Calculated properties

With PBEsol+D3(BJ), we obtain for trigonal BiBaSbO6 (space group #149) an electron effective mass of 0.46 m₀.

With DFT (r2SCAN), we obtain for trigonal In5ScB2N8 (space group #156) an electron effective mass of 0.12 m₀.

Calculations on orthorhombic CClN (space group #59) with HSE06+D3 (remark: doubtful) yield an electron effective mass of 0.74 m₀.

With PBEsol+D3, we obtain for triclinic C9H5N (space group #2) (remark: doubtful) an electron effective mass of 2.23 m₀.

Calculations on rutile SnO2 (space group P42/mnm) (-3% biaxial strain in the (100) plane) with DFT (r2SCAN) yield an electron effective mass of 0.24 m₀. Measurements on unstrained SnO2 (P42/mnm) find an electron mass of 0.3 m_e (density-of-states).

With HSE06+D3(BJ), we obtain for tetragonal Sn3MgO4 (space group #107) an electron effective mass of 0.32 m₀.

Calculations on tetragonal Cu2CsP (space group #141) (P = 0.5 GPa) with hybrid DFT (HSE06) yield an electron effective mass of 0.42 m₀.

With hybrid DFT (HSE06), we obtain for zinc aluminate spinel (uniaxial [110] strain of +1%) an electron effective mass of 0.36 m₀.

Calculations on tetragonal InAlAgLiS4 (space group #82) (+0.75% [001]/[100] shear strain) with SG4 yield an electron effective mass of 0.26 m₀.

With DFT (LDA), we obtain for monoclinic VAgI4 (space group #5) (remark: doubtful) an electron effective mass of 2.09 m₀.

Calculations on 1T-hafnium disulphide (uniaxial [0001] strain of -1%) with HSE12 yield an electron effective mass of 0.59 m₀.

With DFT (r2SCAN), we obtain for orthorhombic SrBaB2F10 (space group #44) an electron effective mass of 0.56 m₀.

Calculations on trigonal Mg2SiS4 (space group #164) with hybrid DFT (HSE06) yield an electron effective mass of 0.32 m₀.

Calculations on monoclinic SnAgFrCl2F4 (space group #5) ((001) biaxial strain, ε_∥ = +1.6%, ε_⊥ = 0) with hybrid DFT (HSE06) yield an electron effective mass of 0.58 m₀.

With rev-vdW-DF2, we obtain for rhombohedral As2S2Se (space group #166) an electron effective mass of 0.16 m₀.

Calculations on trigonal sulphur (space group #154) ((11-20) biaxial strain, ε_∥ = +4.5%, ε_⊥ = 0) with DFT (r2SCAN) (remark: doubtful) yield an electron effective mass of 0.70 m₀.

With WC, we obtain for monoclinic SnGeSi4N8 (space group #6) an electron effective mass of 0.45 m₀.

With DFT (PBEsol), we obtain for tetragonal C4H12Cl2CoN20 (space group #104) (P = 8 GPa) an electron effective mass of 1.03 m₀.

Calculations on SnZn5Te6 (space group P3m1) with DFT (LDA) yield an electron effective mass of 0.69 m₀.

Calculations on monoclinic ZrTeSe4 (space group #12) with MS2 yield an electron effective mass of 0.15 m₀.

Calculations on trigonal SnP2O6F2 (space group #147) with r²SCAN+D3(BJ) yield an electron effective mass of 0.74 m₀.

With TM, we obtain for monoclinic Sn2H2Cl4 (space group #14) (P = 0.5 GPa) an electron effective mass of 1.42 m₀.

With HSE06+D3, we obtain for 1T-hafnium(IV) selenide (space group #164) (under uniaxial strain of +4.5% in the [1-100] direction, other dimensions fixed) an electron effective mass of 0.48 m₀.

With DFT (LDA), we obtain for monoclinic C3HClTe3 (space group #14) (P = 2 GPa) an electron effective mass of 0.82 m₀.